Simulation summary

r²SCAN-D4//ωB97X-D3(BJ) run on gas-phase dissociative electron attachment e⁻ + BCl(OtBu) → BCl⁻ + OtBu (remark: not checked against measurements) finished: thermochemical threshold at 0 K = 4.24 eV
r²SCAN-D4//ωB97X-D3(BJ) run on gas-phase dissociative ionization e⁻ + TaMeCl4 → TaMeCl3⁺ + Cl + 2 e⁻ (remark: not checked against measurements) finished: thermochemical threshold at 0 K = 10.65 eV
B2GP-PLYP-D3(BJ)//ωB97X-D3(BJ) run on the gas-phase dissociative electron attachment e⁻ + InClI2 → InClI⁻ + I (remark: not checked against measurements) finished: thermochemical threshold at 0 K = -0.70 eV
PBE0-D3(BJ)//ωB97X-D3(BJ) run on polar dissociation of an isolated RuO2(OH)2 molecule to RuO(OH)2⁺ and O⁻ by electron impact (remark: not checked against measurements) finished: thermochemical threshold at 0 K = 11.82 eV
B2GP-PLYP-D3(BJ)//ωB97X-D3(BJ) run on gas-phase dissociative ionization e⁻ + Ti(OEt)2 → Ti(OEt)⁺ + OEt + 2 e⁻ (remark: not checked against measurements; a structure keeps a stray imaginary mode) finished: thermochemical threshold at 0 K = 11.00 eV
PBE0-D3(BJ)//ωB97X-D3(BJ) run on gas-phase ion-pair formation e⁻ + ZnMe2(thf) → ZnMe(thf)⁺ + CH3⁻ + e⁻, thf: tetrahydrofuran (remark: not checked against measurements) finished: thermochemical threshold at 0 K = 8.08 eV
r²SCAN-D4//ωB97X-D3(BJ) run on gas-phase electron-impact dissociative ionization e + Hf(NH2)2 → Hf(NH2)⁺ + NH2 + 2e (remark: not checked against measurements; the spin-orbit correction may lower a closed shell slightly too much) finished: thermochemical threshold at 0 K = 10.39 eV
ωB97M-V//ωB97X-D3(BJ) run on OH⁻ formation from gaseous Al(OH)3 by electron-induced ion-pair dissociation, leaving Al(OH)2⁺ (remark: not checked against measurements; a structure keeps a stray imaginary mode) finished: thermochemical threshold at 0 K = 11.00 eV
ωB97M-V//ωB97X-D3(BJ) run on the gas-phase dissociative ionization e⁻ + SiF3O → SiF3 + O⁺ + 2 e⁻ (remark: not checked against measurements; unsure, as CCSD(T) disagrees) finished: thermochemical threshold at 0 K = 18.80 eV
CCSD(T)//ωB97X-D3(BJ) run on gas-phase dissociative electron attachment e⁻ + MeCHO → CH2CHO + H⁻, parent molecule: acetaldehyde (remark: not checked against measurements) finished: thermochemical threshold at 0 K = 3.34 eV
CCSD(T)//ωB97X-D3(BJ) run on polar dissociation of an isolated TiHF3 molecule to TiHF2⁺ and F⁻ by electron impact (remark: not checked against measurements) finished: thermochemical threshold at 0 K = 11.64 eV
B2GP-PLYP-D3(BJ)//ωB97X-D3(BJ) run on the gas-phase dissociative ionization e⁻ + MoO(NMe2) → Mo(NMe2)⁺ + O + 2 e⁻ (remark: not checked against measurements) finished: thermochemical threshold at 0 K = 13.04 eV
r²SCAN-D4//ωB97X-D3(BJ) run on gas-phase dissociative ionization e⁻ + ZrCpBr3 → ZrCpBr2 + Br⁺ + 2 e⁻ (remark: not checked against measurements) finished: thermochemical threshold at 0 K = 15.89 eV
B2GP-PLYP-D3(BJ)//ωB97X-D3(BJ) run on gas-phase dissociative ionization e⁻ + CoCl2(tmeda) → CoCl(tmeda) + Cl⁺ + 2 e⁻, tmeda: tetramethylethylenediamine (remark: not checked against measurements) finished: thermochemical threshold at 0 K = 16.88 eV
CCSD(T)//ωB97X-D3(BJ) run on the gas-phase ion-pair formation e⁻ + tBuCHO → tBu⁺ + HCO⁻ + e⁻, parent molecule: 2,2-dimethylpropanal (remark: not checked against measurements) finished: thermochemical threshold at 0 K = 9.95 eV
ωB97M-V//ωB97X-D3(BJ) run on gas-phase dissociative ionization e⁻ + CF3C≡CF → CF3CC + F⁺ + 2 e⁻, parent molecule: tetrafluoropropyne finished: thermochemical threshold at 0 K = 23.25 eV
r²SCAN-D4//ωB97X-D3(BJ) run on gas-phase electron-impact dissociative ionization e + Y(SH)2 → Y(SH)⁺ + SH + 2e (remark: not checked against measurements) finished: thermochemical threshold at 0 K = 9.85 eV
B2GP-PLYP-D3(BJ)//ωB97X-D3(BJ) run on the gas-phase dissociative ionization e⁻ + GeMe2(OMe) → GeMe(OMe)⁺ + CH3 + 2 e⁻ (remark: not checked against measurements) finished: thermochemical threshold at 0 K = 9.67 eV
PBE0-D3(BJ)//ωB97X-D3(BJ) run on dissociative electron ionisation of an isolated IrHF3 molecule into IrHF2⁺, atomic fluorine and 2 outgoing electrons (remark: not checked against measurements) finished: thermochemical threshold at 0 K = 13.09 eV
PBE0-D3(BJ)//ωB97X-D3(BJ) run on dissociative (e,2e) reaction of gas-phase C2F5Cl leading to neutral C2F5 and the Cl⁺ ion, parent molecule: chloropentafluoroethane finished: thermochemical threshold at 0 K = 16.49 eV
B2GP-PLYP-D3(BJ)//ωB97X-D3(BJ) run on gas-phase dissociative ionization e⁻ + HfCl3(OiPr) → HfCl2(OiPr) + Cl⁺ + 2 e⁻ (remark: not checked against measurements) finished: thermochemical threshold at 0 K = 18.23 eV
r²SCAN-D4//ωB97X-D3(BJ) run on gas-phase dissociative ionization e⁻ + HNEt2 → CH3CH2NHCH2⁺ + CH3 + 2 e⁻, parent molecule: diethylamine finished: thermochemical threshold at 0 K = 8.96 eV
r²SCAN-D4//ωB97X-D3(BJ) run on reaction CrOBr2(g) + e⁻ → CrBr2⁻(g) + O(g) (remark: not checked against measurements) finished: thermochemical threshold at 0 K = 2.49 eV
B2GP-PLYP-D3(BJ)//ωB97X-D3(BJ) run on gas-phase dissociative ionization e⁻ + GaH3(NCMe) → GaH2(NCMe) + H⁺ + 2 e⁻, NCMe: acetonitrile (remark: not checked against measurements) finished: thermochemical threshold at 0 K = 17.02 eV
CCSD(T)//ωB97X-D3(BJ) run on gas-phase dissociative ionization e⁻ + SiMe3(OH) → SiMe3⁺ + OH + 2 e⁻ (remark: not checked against measurements) finished: thermochemical threshold at 0 K = 11.88 eV
B2GP-PLYP-D3(BJ)//ωB97X-D3(BJ) run on NCO⁻ formation from gaseous MoCl5(NCO) by electron-induced ion-pair dissociation, leaving MoCl5⁺ (remark: not checked against measurements) finished: thermochemical threshold at 0 K = 7.40 eV
PBE0-D3(BJ)//ωB97X-D3(BJ) run on the gas-phase dissociative ionization e⁻ + ReO2Cl3 → ReOCl3 + O⁺ + 2 e⁻ (remark: not checked against measurements) finished: thermochemical threshold at 0 K = 18.21 eV
B2GP-PLYP-D3(BJ)//ωB97X-D3(BJ) run on dissociative electron ionisation of an isolated AsHI molecule into AsH⁺, atomic iodine and 2 outgoing electrons (remark: not checked against measurements) finished: thermochemical threshold at 0 K = 11.53 eV
B2GP-PLYP-D3(BJ)//ωB97X-D3(BJ) run on gas-phase EI fragmentation CH3CF=CH2 + e⁻ → [H]⁺ + CH2CFCH2 + 2e⁻, parent molecule: 2-fluoropropene (remark: this method's mean absolute error is over its lab check's limit) finished: thermochemical threshold at 0 K = 17.31 eV
B2GP-PLYP-D3(BJ)//ωB97X-D3(BJ) run on the gas-phase dissociative ionization e⁻ + SnCl3(NEt2) → SnCl2(NEt2)⁺ (as loosely held pieces) + Cl + 2 e⁻ (remark: not checked against measurements) finished: thermochemical threshold at 0 K = 9.22 eV
ωB97M-V//ωB97X-D3(BJ) run on the gas-phase dissociative electron attachment e⁻ + FeH → Fe⁻ + H (remark: not checked against measurements) finished: thermochemical threshold at 0 K = 1.95 eV
ωB97M-V//ωB97X-D3(BJ) run on the gas-phase dissociative electron attachment e⁻ + W(NO) → W⁻ + NO (remark: not checked against measurements; a ground state's spin is unsure; spin-contaminated) finished: thermochemical threshold at 0 K = 1.61 eV